DFT results

Crystal	Symmetry	Case	Theory	Remark	Energy relative to the P3m1 ordering with 25% unlike pairs [meV atom⁻¹]
trigonal In4Te2SeS	P3m1, #156	P3m1 order with 12% unlike pairs	MACE-MPA-0+D3(BJ) (machine-learned potential)	-	1.683
trigonal In2PAs	P3m1, #156	P3m1 order with 50% unlike pairs	PBEsol	-	0.167
trigonal InGaN2	P3m1, #156	P3m1 order with 38% unlike pairs	PET-OMat-S (machine-learned potential)	-	-0.278
trigonal HfSiC2	P3m1, #156	P3m1 order with 12% unlike pairs	PBE	-	-31.22
trigonal TiSiC2	P3m1, #156	P3m1 order with 38% unlike pairs	PBEsol	doubtful: it includes the strain energy of another functional's geometry	26.60
trigonal Ga2NP	P3m1, #156	P3m1 order with 38% unlike pairs	PET-OMat-S (machine-learned potential)	-	9.316
trigonal GeSiC2	P3m1, #156	P3m1 order with 12% unlike pairs	PET-MAD-S 1.6 (machine-learned potential)	-	1.425
Ga4Te2SeS	P3m1	P3m1 order with 0% unlike pairs	revPBE+D3	doubtful: it includes the strain energy of another functional's geometry	1.846
trigonal In4TeSeS2	P3m1, #156	P3m1 order with 12% unlike pairs	PET-OMAD-S (machine-learned potential)	doubtful: it includes the strain energy of another functional's geometry	-0.452
trigonal InGaP2	P3m1, #156	P3m1 order with 38% unlike pairs	GFN1-xTB (tight binding)	-	-13.14
trigonal Ga2SbAs	P3m1, #156	P3m1 order with 12% unlike pairs	PBEsol	-	-1.128
trigonal TaSiC2	P3m1, #156	P3m1 order with 38% unlike pairs	r2SCAN	doubtful: it includes the strain energy of another functional's geometry	55.64
hexagonal Zn2SeS	P6_3mc, #186	P3m1 order with 50% unlike pairs	PBEsol	-	0.251
trigonal PtSSe	P3m1, #156	P3m1 order with 12% unlike pairs	MACE-MPA-0+D3(BJ) (machine-learned potential)	-	-8.491
trigonal HfSSe	P-3m1, #164	P-3m1 order with 12% unlike pairs	r²SCAN+D3(BJ)	-	-0.111
trigonal Ti4S5Se3	P3m1, #156	P3m1 order with 30% unlike pairs	PET-MAD-S 1.6 (machine-learned potential)	doubtful: it includes the strain energy of another functional's geometry	-5.433
trigonal In3GaAl2N6	P3m1, #156	P3m1 order with 0% unlike pairs	PBE+D3	doubtful: it includes the strain energy of another functional's geometry	-1.842
SnSiC2	P3m1	P3m1 order with 12% unlike pairs	PBEsol	-	6.082
trigonal MgZnO2	P3m1, #156	P3m1 order with 38% unlike pairs	PBE	-	-2.032
trigonal GaAlN2	P3m1, #156	P3m1 order with 12% unlike pairs	RPBE+D3	doubtful: it includes the strain energy of another functional's geometry	-0.313
hexagonal HgZnSe2	P6_3mc, #186	P3m1 order with 50% unlike pairs	Stillinger-Weber (force field)	-	-0.003
Ga4TeSe2S	P3m1	P3m1 order with 12% unlike pairs	LDA	doubtful: it includes the strain energy of another functional's geometry	-0.045
Mg3MnZn2O6	P3m1	P3m1 order with 12% unlike pairs	rigid-ion Morse (force field)	-	-0.008
trigonal Hf2Se3Te	P-3m1, #164	P-3m1 order with 12% unlike pairs	PET-MAD-S 1.6 (machine-learned potential)	doubtful: it includes the strain energy of another functional's geometry	0.013
trigonal Ga5Al3As8	P3m1, #156	P3m1 order with 12% unlike pairs	LDA	doubtful: it includes the strain energy of another functional's geometry	-0.613
trigonal In2PSb	P3m1, #156	P3m1 order with 50% unlike pairs	revPBE	doubtful: it includes the strain energy of another functional's geometry	4.199
trigonal NbSiC2	P3m1, #156	P3m1 order with 38% unlike pairs	r2SCAN	doubtful: it includes the strain energy of another functional's geometry	67.14
hexagonal Cd2STe	P6_3mc, #186	P3m1 order with 50% unlike pairs	PBE	doubtful: it includes the strain energy of another functional's geometry	4.278
trigonal Ga3Al5N8	P3m1, #156	P3m1 order with 12% unlike pairs	PBE	doubtful: it includes the strain energy of another functional's geometry	0.091
trigonal Zn2STe	P3m1, #156	P3m1 order with 38% unlike pairs	LDA	-	2.255
trigonal InScN2	P3m1, #156	P3m1 order with 38% unlike pairs	PET-MAD-S 1.6 (machine-learned potential)	-	3.356
trigonal Al4TeSeS2	P3m1, #156	P3m1 order with 12% unlike pairs	PBE+D3	doubtful: it includes the strain energy of another functional's geometry	0.402